DFT results

1. AuAgHg2 (Pmm2): GGA-PBEsol volume 18.8 Å³/atom
2. CuZnS2 (Pmc21), -1.5% uniaxial strain along [100]: GGA-PBE volume 18.9 Å³/atom
3. SrTi2ZrO6 (P4/mmm), at 12 GPa: GGA-PBE volume 11.1 Å³/atom
4. CuBiO2 (Immm), -0.75% biaxial strain in the (010) plane: GGA-PBEsol volume 16.1 Å³/atom